Crystal & Symmetry & Case & Functional & Result \\
\hline
TiNbSi2 & Cmmm & -2.4% biaxial strain in the (001) plane & PBE+SOC & density of electronic states g(E) within roughly 0.2 eV on either side of the Fermi level 0.549 states/eV per atom \\
tetragonal LiFe₂ZnAs₂ & P4mm & - & MACE-MPA-0 (machine-learned potential) & elastic stiffness coefficient c44 27.78 GPa \\